Simulation summary

NpRb$_2$S$_4$ (I4/mmm, No. 139)
functional: r²SCAN+rVV10
magnetic moment: 0.00 Bohr magnetons per atom

CsKNi(CN)4 (C2/c)
functional: r2SCAN
electron effective mass m$_e$* at 8° from a: 4.7 m_0
electron effective mass along a direction 8° from the reciprocal axis c*: 8.1 m_0
m$_e$*[010]: 15 m_0

Ga$_6$PtRu$_5$ (Immm, No. 71)
functional: r2SCAN
mean interband ε″ (800–2500 nm): 16

Ni3Rh2Pt4 (C2/m)
functional: r2SCAN
average atomic basin volume of nickel from Bader analysis: 10.2 Å³
average atomic basin volume of rhodium from Bader analysis: 13.8 Å³
average atomic basin volume of platinum from Bader analysis: 16.1 Å³

Y2Ni3Ge4 (Cmce)
functional: r2SCAN
width of the hyperbolic region: 0.00 eV
mean interband ε″ (800–2500 nm): 40

VPO$_4$ (P6$_3$mc, No. 186)
functional: r²SCAN+U shifted to the HSE06 gap
photon energy hν at the 1 per micron onset of direct absorption: 3.70 eV
calculated energy difference ΔE (absorption onset minus band gap): 0.04 eV
photon energy hν at the 10 per micron onset of direct absorption: 3.98 eV
589 nm absorption coefficient due to k-conserving transitions: 0.00 per μm
limiting efficiency of a 0.5-micrometre-thick solar cell based on the direct absorption spectrum: 0.5 %

BaAuF6 (C2/m)
functional: r2SCAN
density of states effective mass for electrons: 20 m_0
N$_c$ at room temperature: 2.2e+21 cm^-3
ΔE to next CB (same spin): 0.59 eV
hole DOS mass m$_{dh}$: 32 m_0
effective density of states in the valence band at room temperature: 4.5e+21 cm^-3
splitting between the top valence band and the next same-spin band: 0.88 eV

Pt$_3$PdLa$_2$P$_4$ (P-4m2, No. 115)
functional: r2SCAN
ρλ product along the least favorable axis: 50.0 ×10⁻¹⁶ Ω m²

AuRb$_6$H$_3$Cl$_2$ (C2/m, No. 12)
functional: r²SCAN+rVV10
effective mass of electrons: 0.63 m_0

C5H7ClN2NiO4 (Pna21)
functional: r²SCAN+rVV10
energy above the ground-state hull: 172 meV per atom
E$_{coh}$: 4.71 eV atom⁻¹
volumetric mass density: 2.00 g cm⁻³

SnRh$_2$Ba$_2$Si (P4mm, No. 99)
functional: r²SCAN+rVV10
magnetic moment: 0.13 Bohr magnetons per atom

BaGeMoO$_6$ (P312, No. 149)
functional: r2SCAN
m$_h$ (∥ ab): 4.5 m_0
m*$_h$,∥c: 1.4 m_0

Sc$_4$La$_5$Si$_4$ (I4/m, No. 87)
functional: r2SCAN
La 5d partial density of states at the Fermi level per eV per La atom: 0.63
La 4f partial density of states at the Fermi level per eV per La atom: 0.051
Sc 3d partial density of states at the Fermi level per eV per Sc atom: 0.56
Si 3p partial density of states at the Fermi level per eV per Si atom: 0.13

In$_4$HfSc$_3$ (Pmma, No. 51)
functional: r2SCAN
ρλ product along the least favorable axis: 31.9 ×10⁻¹⁶ Ω m²
degree of transport spin polarisation: -26 %

FrTa(AsO4)2 (C2/m)
functional: r2SCAN
principal component of the electric field gradient at the arsenic site: -12.5 ×10²¹ V/m²
arsenic electric field gradient (EFG) asymmetry parameter: 0.14
magnitude of C$_Q$(As): 93.8 MHz
highest As NQR frequency: 47.1 MHz

Nb$_7$LiO$_{12}$ (P2$_1$/c, No. 14)
functional: r2SCAN
avg. Bader charge (Li): 0.91 e
avg. Bader charge (Nb): 2.02 e
avg. Bader charge (O): -1.25 e